According to EAM (force field), monoclinic CoPdNi4 in C2/m, No. 12 (-1.5% [100] uniaxial strain) has an energy relative to the unstrained cell of 0.816 meV/atom and a uniaxial stress, positive in tension of -1.458 GPa.

According to GFN1-xTB (tight binding), monoclinic Pb7STe6 in C2/m, No. 12 (under biaxial strain of +1% in the (001) plane, other dimensions fixed) has an energy relative to the unstrained cell of 4.409 meV/atom and a mean in-plane stress, positive in tension of 2.401 GPa.